r2SCAN on r2SCAN+rVV10 geometries run on pristine (001) facet of C54-type TiSi2, surface Si atom (bonded to 3 Si and 4 Ti, and to O of the adsorbate; level with the adsorbate-free surface's top heavy atom) beside intact adsorbed CF3COOH, surface coverage 0.64 nm⁻² (remark: the thin slab distorts; the surface is metastable, as it has a lower form) finished: Si Bader charge (ground state) = 0.11 e, Si Bader charge (core-hole state, incl. hole charge) = -0.44 e
DFT-r2SCAN run on beta-trisilicon tetranitride, pair made of a C atom occupying a Si lattice site and a N monovacancy (CSi–VN), charge +1, on the N site with 3 Si at 1.73 Å, atom: Si with 3 N at 1.74 to 1.76 Å, 1.6 Å from the defect (remark: the vacancy's electrons may be shared out unevenly) finished: net Bader charge on Si in the ground state = 2.29 e, Δq_Bader(Si) relative to the pristine bulk = -0.79 e
DFT-r2SCAN run on TiC (titanium(IV) carbide) (No. 225), vacancy-mediated Si diffusion, C-site substitutional–vacancy pair, vacancy also on the C site finished: Bader atomic charge of silicon in the transition-state configuration = -0.05 e, μ(Si) at the transition state = 0.0 μB, V_rel (saddle point) = 17.7 Å3, closest Si-C contact in the saddle-point configuration = 1.83 Å, closest Si-Ti contact in the saddle-point configuration = 2.34 Å
r2SCAN on r2SCAN+rVV10 geometries run on gaseous fluorotrimethylsilane (SiMe3F), Si atom (bonded to F and 3 C), isolated molecule finished: Si Bader charge (ground state) = 2.92 e, Si Bader charge (core-hole state, incl. hole charge) = 2.18 e
DFT-r2SCAN run on monoclinic hafnium(IV) oxide, pair made of a Mg atom occupying a Hf lattice site and a Si atom occupying a Hf lattice site (MgHf–SiHf), charge -2, atom: Si with 4 O at 1.64 to 1.70 Å, part of the defect finished: net Bader charge on Si in the ground state = 3.15 e
r2SCAN on r2SCAN+rVV10 geometries run on bare Si(100) in the p(2×2) buckled-dimer reconstruction, surface Si atom (bonded to 3 Si, and to Br of the adsorbate; 0.3 Å below the adsorbate-free surface's top heavy atom; one of 2 alike) beside reacted Br2 (split into 2 × Br (on Si)), surface coverage 0.85 nm⁻² (remark: other products may be lower) finished: Si Bader charge (ground state) = 0.49 e, Si Bader charge (core-hole state, incl. hole charge) = -0.70 e, difference between the highest and lowest initial-state Si 2p3/2 shifts of like atoms = 0.27 eV
r2SCAN on r2SCAN+rVV10 geometries run on pristine (010) facet of Pnma NiSi (smallest lattice constant b), surface Si atom (bonded to 4 Ni and Si, and to C of the adsorbate; 0.1 Å above the adsorbate-free surface's top heavy atom) beside reacted CF3COOH (split into OH (on Si) and C2F3O (on Ni and Si)), surface coverage 0.89 nm⁻² (remark: the thin slab distorts; the surface is metastable, as it has a lower form; other products may be lower) finished: Si Bader charge (ground state) = 1.04 e, Si Bader charge (core-hole state, incl. hole charge) = 0.20 e
DFT-r2SCAN run on low quartz (silicon(IV) oxide), N atom occupying an O lattice site (NO), q = -1 finished: average net Bader charge of 2 silicon atoms at a distance of 1.6 Å from the defect centre = 3.17 e, average net Bader charge of 2 oxygen atoms at a distance of 2.7 Å from the defect centre = -1.62 e, average net Bader charge of 4 oxygen atoms at a distance of 2.8 Å from the defect centre = -1.62 e, average net Bader charge of 2 oxygen atoms at a distance of 3.2 Å from the defect centre = -1.62 e, average net Bader charge of 2 silicon atoms at a distance of 3.4 Å from the defect centre = 3.23 e, average net Bader charge of 2 oxygen atoms at a distance of 3.4 Å from the defect centre = -1.62 e
r2SCAN on r2SCAN+rVV10 geometries run on Si-terminated bare CoSi2(111) surface (outermost trilayer Si-Co-Si), surface Si atom (bonded to H, 3 Co and 3 Si, and to Si of the adsorbate; 0.1 Å below the adsorbate-free surface's top heavy atom) beside reacted SiHCl3 (split into Cl2Si (on Co and Si), H (on Si) and Cl (on Co and Si)), surface coverage 0.91 nm⁻² (remark: other products may be lower) finished: Si Bader charge (ground state) = 0.92 e, Si Bader charge (core-hole state, incl. hole charge) = -0.14 e
r2SCAN on r2SCAN+rVV10 geometries run on amorphous Al2O3 surface at a coverage of 7.2 OH per nm², Si atom (bonded to 4 F, and to O of the surface) of intact adsorbed SiF4, surface coverage 0.90 nm⁻² (remark: one small patch, and a learned potential made the glass; the surface is metastable, as it has a lower form; a bond of the surface opens) finished: Si Bader charge (ground state) = 3.28 e, Si Bader charge (core-hole state, incl. hole charge) = 3.56 e, screening electrons gained by the adsorbate with the core hole (Bader count, which overstates charge transfer) = 0.24
r2SCAN (VASP) run on Ge (germanium) (No. 194), substitutional Si on the Ge site at the I3 (T2) (0001) stacking fault, q = 0 finished: Q_Bader(Si), site nearest the fault plane = 0.3 e, distance from Si on the site closest to the fault plane to its nearest Ge neighbor = 2.412 Å, distance of the Si atom from its nominal position when occupying the site nearest the fault plane = 0.00 Å, net atomic charge of Si from Bader analysis, far from the fault = 0.3 e, shortest nearest-neighbour distance d(Si–Ge) at a site remote from the fault = 2.412 Å, off-center displacement of Si far from the fault = 0.00 Å
DFT-r2SCAN run on 4H-SiC (P63mc), interstitial F next to interstitial O, 4H polytype, charge -1, on the C site with 4 Si at 1.88 to 1.90 Å, atom: Si with 1 O at 1.63 Å, 1 F at 1.86 Å and 3 C at 1.89 to 1.91 Å, 1.6 Å from the defect finished: net Bader charge on Si in the ground state = 2.88 e, Δq_Bader(Si) relative to the pristine bulk = 0.15 e